First-principles data

LDA gives Se substituting for S (site 1 of 4) in WMo3S8 (Pmm2) (1 in 16) (remark: doubtful: it includes the strain energy of another functional's geometry) a substitution energy of 0.89 eV.
PBEsol gives the (100) surface of ordered Si0.5Ge0.5 (Iba2) (film thickness: 13.5 Å, termination: H) a distance between the film's outermost nuclei other than H of 11.35 Å and a shortest distance between two atoms other than H of 2.369 Å.